Calculated properties

1. bond-breaking step (CH3)3CNH2* → CH3C(CH2)(CH3)NH2* + H* on chlorine-precovered ruthenium (0001), 5.9 Cl nm⁻², 1.02 nm² cell: rev-vdW-DF2 TS C···H distance (bond cleavage) 1.62 Å, ν_imag of the transition state (magnitude, slab frozen) 869 cm⁻¹, net Bader charge of the adsorbate at the transition state 0.03 e, E_ZPE(TS) − E_ZPE(IS) -0.16 eV